Simulation summary

PBEsol ΔSCF on r2SCAN+rVV10 geometries run on Ru(0001), with a quarter layer of O in hcp hollows (2×2), surface Ru atom (bonded to 9 Ru, and to O of the adsorbate; 1.1 Å below the adsorbate-free surface's top heavy atom) beside intact adsorbed WOCl4, coverage 0.99 per nm² (remark: its lab check passed, but had no case like this; at best metastable, as a reacted form is lower) finished: core-level Ru 3d5/2 binding energy (from the Fermi level, calibrated to one measured line) = 279.71 eV, core-level Ru 3d5/2 binding-energy shift (relative to the substrate's own line) = -0.28 eV